First-principles data

The Ru-H pair (Ru on Cu's site and interstitial H) in copper (Cu) (space group Fm-3m, cubic) (supercell of 108 sites, pair distance 1.73 Å, 4 shared host neighbours, H with 5 neighbouring Cu) was studied in RPBE on rescaled r²SCAN geometries (remark: not checked against measurements), where its binding energy (positive for attraction) equals 0.349 eV.